Calculated properties

* WMoS2Se2 (P-6m2, #187): PBE+D3(BJ) mean electron effective mass 0.63 electron masses
* Ga4TeSeS2 (Fmm2, #42): r2SCAN meta-GGA (remark: doubtful: the gap is so narrow that the bands may be inverted) mean electron effective mass 0.35 electron masses
* RbAuSe (Cmcm), +1.6% biaxial strain in the (100) plane: PW91 mean electron effective mass 0.53 electron masses
* Li2NbAsO6 (R-3, #148): DFT (PBE) mean electron effective mass 0.73 electron masses